- reaction of Si(OH)₃-OH with H₃PO₄ in water that breaks the Si-O bond, 6 further explicit waters, etchant at 1 mol/L, associative path: ωB97M-V/SMD//B3LYP-D4 (remark: this method missed its lab check) gas-phase electronic contribution to the activation free energy at 25 °C -20.6 kJ/mol, solvation part of ΔG_act (continuum model, T = 25 °C) 16.3 kJ/mol, zero-point energy contribution to the Gibbs free energy of activation at 25 °C 9.8 kJ/mol, thermal enthalpy contribution to the Gibbs free energy of activation at 25 °C -5.6 kJ/mol, entropy correction (-TΔS) to the Gibbs activation energy at 25 °C 66.4 kJ/mol